Calculated properties

## TbCu4In in F-43m
r2SCAN meta-GGA results
mean Bader basin volume V_Bader of Tb: 15.8 Å^3
mean Bader basin volume V_Bader of Cu: 14.1 Å^3
mean Bader basin volume V_Bader of In: 20.2 Å^3

## Al4Sb3As in P-43m
r²SCAN+rVV10 results
mean Bader basin volume V_Bader of Al: 9.4 Å^3
mean Bader basin volume V_Bader of Sb: 47.2 Å^3
mean Bader basin volume V_Bader of As: 40.8 Å^3

## NaCrSnSe4 in Pm
r²SCAN+rVV10 results
mean Bader basin volume V_Bader of Na: 10.3 Å^3
mean Bader basin volume V_Bader of Cr: 10.8 Å^3
mean Bader basin volume V_Bader of Sn: 16.3 Å^3
mean Bader basin volume V_Bader of Se: 33.6 Å^3

## SrTiRuO6 in P2
r2SCAN meta-GGA results
mean Bader basin volume V_Bader of Sr: 17.6 Å^3
mean Bader basin volume V_Bader of Ti: 6.9 Å^3
mean Bader basin volume V_Bader of Ru: 9.4 Å^3
mean Bader basin volume V_Bader of O: 14.8 Å^3

## C16H22Br2N2 in P-1
r²SCAN+rVV10 results
mean Bader basin volume V_Bader of C: 9.5 Å^3
mean Bader basin volume V_Bader of H: 6.1 Å^3
mean Bader basin volume V_Bader of N: 10.8 Å^3
mean Bader basin volume V_Bader of Br: 41.6 Å^3

## Ti2CrFeIr2Al2 in P-4m2
r2SCAN meta-GGA results
mean Bader basin volume V_Bader of Ti: 9.1 Å^3
mean Bader basin volume V_Bader of Cr: 12.9 Å^3
mean Bader basin volume V_Bader of Fe: 14.1 Å^3
mean Bader basin volume V_Bader of Ir: 26.8 Å^3
mean Bader basin volume V_Bader of Al: 6.1 Å^3

## K4TlPu3Se8 in R-3m
r²SCAN+rVV10 results
mean Bader basin volume V_Bader of K: 21.6 Å^3
mean Bader basin volume V_Bader of Tl: 25.6 Å^3
mean Bader basin volume V_Bader of Pu: 21.3 Å^3
mean Bader basin volume V_Bader of Se: 37.8 Å^3

## BaCaYSbO6 in F-43m
r2SCAN meta-GGA results
mean Bader basin volume V_Bader of Ba: 22.3 Å^3
mean Bader basin volume V_Bader of Ca: 14.5 Å^3
mean Bader basin volume V_Bader of Y: 11.5 Å^3
mean Bader basin volume V_Bader of Sb: 8.5 Å^3
mean Bader basin volume V_Bader of O: 14.7 Å^3

## Pd7Zn in I4/mmm
r2SCAN meta-GGA results
mean Bader basin volume V_Bader of Pd: 15.2 Å^3
mean Bader basin volume V_Bader of Zn: 10.9 Å^3

## AgCu2GaTe4 in I-42m
r²SCAN+rVV10 results
mean Bader basin volume V_Bader of Ag: 23.8 Å^3
mean Bader basin volume V_Bader of Cu: 16.6 Å^3
mean Bader basin volume V_Bader of Ga: 18.2 Å^3
mean Bader basin volume V_Bader of Te: 35.4 Å^3

## Zr4SiSb7 in Pm
r2SCAN meta-GGA results
mean Bader basin volume V_Bader of Zr: 15.5 Å^3
mean Bader basin volume V_Bader of Si: 20.7 Å^3
mean Bader basin volume V_Bader of Sb: 28.1 Å^3

## VMo5Cr4 in P4/mmm
r2SCAN meta-GGA results
mean Bader basin volume V_Bader of V: 10.4 Å^3
mean Bader basin volume V_Bader of Mo: 16.3 Å^3
mean Bader basin volume V_Bader of Cr: 11.4 Å^3

## Sc3RuIn3Sn2 in P-62m
r2SCAN meta-GGA results
mean Bader basin volume V_Bader of Sc: 13.2 Å^3
mean Bader basin volume V_Bader of Ru: 23.8 Å^3
mean Bader basin volume V_Bader of In: 22.7 Å^3
mean Bader basin volume V_Bader of Sn: 34.2 Å^3

## Ti6GaC in R-3
r2SCAN meta-GGA results
mean Bader basin volume V_Bader of Ti: 14.4 Å^3
mean Bader basin volume V_Bader of Ga: 23.7 Å^3
mean Bader basin volume V_Bader of C: 14.1 Å^3

## Ti6IrZn5 in Cmmm
r2SCAN meta-GGA results
mean Bader basin volume V_Bader of Ti: 11.2 Å^3
mean Bader basin volume V_Bader of Ir: 25.5 Å^3
mean Bader basin volume V_Bader of Zn: 17.7 Å^3

## V6MoAl in Pm-3
r2SCAN meta-GGA results
mean Bader basin volume V_Bader of V: 12.5 Å^3
mean Bader basin volume V_Bader of Mo: 20.3 Å^3
mean Bader basin volume V_Bader of Al: 14.8 Å^3

## YPtZn2Ga in Imm2
r2SCAN meta-GGA results
mean Bader basin volume V_Bader of Y: 15.7 Å^3
mean Bader basin volume V_Bader of Pt: 25.6 Å^3
mean Bader basin volume V_Bader of Zn: 16.3 Å^3
mean Bader basin volume V_Bader of Ga: 16.8 Å^3

## C14H11FN2O3 in Cc
r²SCAN+rVV10 results
mean Bader basin volume V_Bader of C: 9.3 Å^3
mean Bader basin volume V_Bader of H: 5.7 Å^3
mean Bader basin volume V_Bader of O: 16.0 Å^3
mean Bader basin volume V_Bader of N: 14.0 Å^3
mean Bader basin volume V_Bader of F: 15.0 Å^3

## Pd5PtCu4 in P4/mmm
r2SCAN meta-GGA results
mean Bader basin volume V_Bader of Pd: 15.2 Å^3
mean Bader basin volume V_Bader of Pt: 16.4 Å^3
mean Bader basin volume V_Bader of Cu: 11.0 Å^3

## Ta7Ir in Pm-3
r2SCAN meta-GGA results
mean Bader basin volume V_Bader of Ta: 16.8 Å^3
mean Bader basin volume V_Bader of Ir: 23.8 Å^3

## Mg2SnS4 in Pnma
r2SCAN meta-GGA results
mean Bader basin volume V_Bader of Mg: 5.9 Å^3
mean Bader basin volume V_Bader of Sn: 18.0 Å^3
mean Bader basin volume V_Bader of S: 30.8 Å^3

## Ba2Pd6ZnGa in C2/m
r2SCAN meta-GGA results
mean Bader basin volume V_Bader of Ba: 26.0 Å^3
mean Bader basin volume V_Bader of Pd: 22.1 Å^3
mean Bader basin volume V_Bader of Zn: 15.9 Å^3
mean Bader basin volume V_Bader of Ga: 15.9 Å^3

## V13Pd3 in Amm2
r2SCAN meta-GGA results
mean Bader basin volume V_Bader of V: 12.4 Å^3
mean Bader basin volume V_Bader of Pd: 18.8 Å^3

## Ti3Pd4Sn in Pmma
r2SCAN meta-GGA results
mean Bader basin volume V_Bader of Ti: 10.8 Å^3
mean Bader basin volume V_Bader of Pd: 19.4 Å^3
mean Bader basin volume V_Bader of Sn: 18.3 Å^3

## HoNiGe2 in Cmcm
r2SCAN meta-GGA results
mean Bader basin volume V_Bader of Ho: 16.3 Å^3
mean Bader basin volume V_Bader of Ni: 14.2 Å^3
mean Bader basin volume V_Bader of Ge: 19.4 Å^3

## FeNi8Pd3 in Pm
r2SCAN meta-GGA results
mean Bader basin volume V_Bader of Fe: 10.2 Å^3
mean Bader basin volume V_Bader of Ni: 11.0 Å^3
mean Bader basin volume V_Bader of Pd: 14.9 Å^3

## Rb3PuCl6 in P21/c
r²SCAN+U results
mean Bader basin volume V_Bader of Rb: 29.4 Å^3
mean Bader basin volume V_Bader of Pu: 20.4 Å^3
mean Bader basin volume V_Bader of Cl: 38.0 Å^3

## AgNp2I8 in C2/m
r²SCAN+rVV10 results
mean Bader basin volume V_Bader of Ag: 20.1 Å^3
mean Bader basin volume V_Bader of Np: 22.6 Å^3
mean Bader basin volume V_Bader of I: 43.0 Å^3

## La7Ir5In6Ge3 in P-6
r2SCAN meta-GGA results
mean Bader basin volume V_Bader of La: 22.7 Å^3
mean Bader basin volume V_Bader of Ir: 26.5 Å^3
mean Bader basin volume V_Bader of In: 25.1 Å^3
mean Bader basin volume V_Bader of Ge: 22.8 Å^3

## Y2Zn2InAl in Cm
r2SCAN meta-GGA results
mean Bader basin volume V_Bader of Y: 17.0 Å^3
mean Bader basin volume V_Bader of Zn: 23.5 Å^3
mean Bader basin volume V_Bader of In: 28.4 Å^3
mean Bader basin volume V_Bader of Al: 20.2 Å^3

## Sc2ZrNi4Ge4 in Immm
r2SCAN meta-GGA results
mean Bader basin volume V_Bader of Sc: 10.5 Å^3
mean Bader basin volume V_Bader of Zr: 14.7 Å^3
mean Bader basin volume V_Bader of Ni: 13.5 Å^3
mean Bader basin volume V_Bader of Ge: 18.5 Å^3

## TaNbRhCu in Pmmm
r2SCAN meta-GGA results
mean Bader basin volume V_Bader of Ta: 14.7 Å^3
mean Bader basin volume V_Bader of Nb: 14.2 Å^3
mean Bader basin volume V_Bader of Rh: 18.3 Å^3
mean Bader basin volume V_Bader of Cu: 13.4 Å^3